InAl5GaP4Sb3 (Cm) by HSE06 → mean Ga–neighbor distance (4 nearest neighbors) 2.491 Å, mean Al–neighbor distance (4 nearest neighbors) 2.507 Å
Ga2In2TeSeS2 (Cm) by r2SCAN+D3(BJ) → mean Ga–neighbor distance (4 nearest neighbors) 2.501 Å, mean In–neighbor distance (4 nearest neighbors) 2.620 Å
Bi4Ga3InS4 (P1) by r2SCAN+D3(BJ) → mean Ga–neighbor distance (4 nearest neighbors) 2.466 Å